Simulation summary

According to r²SCAN+rVV10, a surface O atom (bonded to Si, and to Zn of the adsorbate; level with the adsorbate-free surface's top heavy atom) beside the adsorbed product of the step O-H* + ZnEt2 → O-ZnEt* + C2H6 on dimerized (100) face of Si₀.₅Ge₀.₅, each dimer carrying OH on its silicon atom and H on its germanium atom, with the OH groups zigzagging from side to side along the row (coverage 0.82 per nm²) (remark: one random arrangement of the alloy; the product may have lower forms) has a bond length d(O-Si) of 1.62 Å and an O–Zn bond length to the adsorbate of 1.78 Å.

At the RPBE at r²SCAN's lattice level, O on As's site next to Si on Ga's site in zinc-blende GaAs in F-43m (charge 0, Cs symmetry) shows a defect bond length d_O-Si from a single-k-point calculation in the 64-site supercell of 1.641 Å.

At the r²SCAN+rVV10 level, a surface O atom (bonded to Si, and to Ga of the adsorbate; 0.4 Å below the adsorbate-free surface's top heavy atom) beside the adsorbed product of the step O-GaMe2* + NH3 → O-GaMe(NH2)* + CH4 (earlier: GaMe3 binds at O-H and loses Me as CH4) on hydroxylated α-cristobalite SiO₂(101) (single silanols, 4.9 OH/nm²) (coverage 0.61 per nm²) (remark: the product may have lower forms) shows a bond length d(O-Si) of 1.60 Å and an O–Ga bond length to the adsorbate of 1.84 Å.